First-principles data

DFT (r2SCAN) predicts that orthorhombic YZn10Ga2 (Fmmm) has a ρλ along the worst axis of 17.6 ×10⁻¹⁶ Ω m².
DFT (r2SCAN) gives hexagonal Zr5Pb3As (P63/mcm) a ρλ along the worst axis of 33.1 ×10⁻¹⁶ Ω m².